r2SCAN gives Be₃BAs₄ (space group I-42m) an atomic volume of 16.2 Å³ per atom.
r2SCAN gives AlNi₂Li (space group Fm-3m) an atomic volume of 11.1 Å³ per atom.